Computed values

crystal	symmetry	case	measured	functional	remark	result
alpha-SnS	Pnma	-	hole mass 0.95 m_e (orthorhombic, density-of-states)	rev-vdW-DF2	-	hole conductivity effective mass (directional harmonic mean) 0.287 mₑ
SiO2	P6222	-	-	r2SCAN+D4	doubtful	hole conductivity effective mass (directional harmonic mean) 2.756 mₑ
KLaZr$_2$O$_6$	I$\bar{4}$2m	(001)-plane biaxial strain: -3.6%	-	LAK	-	hole conductivity effective mass (directional harmonic mean) 1.374 mₑ
GeSi3	P3m1	+2.4% biaxial strain in the (0001) plane, other dimensions held	-	GGA-PBE	-	hole conductivity effective mass (directional harmonic mean) 0.165 mₑ; strain-induced change in total energy 15.44 meV/atom; average of the two in-plane principal stresses (tension taken as positive) 4.604 GPa